First-principles data

With HSE06 hybrid DFT, we obtain for the Ta_Zn defect in zinc telluride a shortest Ta–Zn bond length, q = -1 of 2.63 angstrom and a displacement of Ta from the lattice site in charge state -1 of 0.42 angstrom.